Computed values

Within DFT-r2SCAN, LaPbAlNbO6 [F-43m] (-1.5% biaxial strain in the (001) plane) is found to have a density of states within about 0.2 eV of the Fermi level of 0.509 states/eV per atom, an energy relative to the unstrained cell of 4.973 meV/atom and a mean in-plane stress, positive in tension of -4.667 GPa.
ScTiCu<sub>2</sub> [P4/mmm] (under biaxial strain of -3.6% in the (001) plane, other dimensions fixed) was studied in DFT (LDA), where its density of states within about 0.2 eV of the Fermi level equals 1.196 states/eV per atom, its mean Fermi velocity equals 2.351 10⁵ m/s, its spin polarisation near the Fermi level equals 5.66 % and its largest spin moment on one atom equals 0.236 μB.
A two-dimensional (2D) nanosheet of VS<sub>2</sub> (vanadium(IV) sulfide) (uniaxial strain of -1.5% in the sheet plane, transverse to the shortest primitive vector) was studied in RPBE, where its density of states within about 0.2 eV of the Fermi level equals 0.313 states/eV per atom, its spin polarisation near the Fermi level equals -4.93 % and its largest spin moment on one atom equals 0.865 μB.
Ti<sub>2</sub>Ta<sub>3</sub>N<sub>5</sub> [R-3m] (at 20 gigapascals) was studied in DFT-PBEsol, where its density of states within about 0.2 eV of the Fermi level equals 0.415 states/eV per atom.
VNbC<sub>2</sub> [P4/mmm] was studied in DFT-PBEsol, where its density of states within about 0.2 eV of the Fermi level equals 0.522 states/eV per atom and its mean Fermi velocity equals 5.042 10⁵ m/s.
VW<sub>2</sub>CN<sub>2</sub> [P3m1] was studied in DFT-PBEsol, where its density of states within about 0.2 eV of the Fermi level equals 0.346 states/eV per atom, its Drude plasma energy (mean over directions) equals 4.288 eV, its Drude plasma energy (in the basal plane) equals 4.442 eV, its Drude plasma energy (along c) equals 3.964 eV, its resistivity times mean free path, ρλ (mean over directions) equals 11.99 10⁻¹⁶ Ω m² and its resistivity times mean free path, ρλ (in the basal plane) equals 11.63 10⁻¹⁶ Ω m².
Within TPSS, La<sub>2</sub>PbHfO<sub>6</sub> [P4/mmm] (remark: doubtful) is found to have a density of states within about 0.2 eV of the Fermi level of 0.678 states/eV per atom.
HfN [P63/mmc] was studied in WC, where its density of states within about 0.2 eV of the Fermi level equals 0.353 states/eV per atom.
Within DFT-PBEsol, Ag<sub>3</sub>Sb [Pm-3m] is found to have a density of states within about 0.2 eV of the Fermi level of 0.289 states/eV per atom.
Within DFT-PBE, hexagonal YPdAl [P-62m] (-3% equibiaxial strain in (11-20)) is found to have a density of states within about 0.2 eV of the Fermi level of 0.696 states/eV per atom, an energy relative to the unstrained cell of 15.60 meV/atom and a mean in-plane stress, positive in tension of -4.199 GPa.
IrWO<sub>5</sub> [Amm2] (-1.6% equibiaxial strain in (001)) was studied in DFT-PBEsol, where its density of states within about 0.2 eV of the Fermi level equals 0.224 states/eV per atom, its energy relative to the unstrained cell equals 13.33 meV/atom and its mean in-plane stress, positive in tension equals -10.42 GPa.
ordered PbGe<sub>0.5</sub>Si<sub>2.5</sub> [Cm] was studied in LAK (remark: doubtful), where its density of states within about 0.2 eV of the Fermi level equals 0.038 states/eV per atom.
MgZrH<sub>3</sub> [Cmcm] was studied in AM05, where its density of states within about 0.2 eV of the Fermi level equals 0.261 states/eV per atom.
ZrGeSi [F222] was studied in DFT-PBEsol, where its density of states within about 0.2 eV of the Fermi level equals 0.329 states/eV per atom.
FePd<sub>2</sub>PtNi<sub>4</sub> [P4mm] (+1.5% axial strain in the [001] direction) was studied in DFT-r2SCAN, where its density of states within about 0.2 eV of the Fermi level equals 0.968 states/eV per atom, its spin polarisation near the Fermi level equals -68.08 %, its largest spin moment on one atom equals 3.259 μB, its energy relative to the unstrained cell equals 1.311 meV/atom and its uniaxial stress, positive in tension equals 2.167 GPa.
Within r2SCAN+rVV10, ordered Na<sub>0.5</sub>Rb<sub>0.5</sub>Au [Fm-3m] is found to have a density of states within about 0.2 eV of the Fermi level of 0.064 states/eV per atom.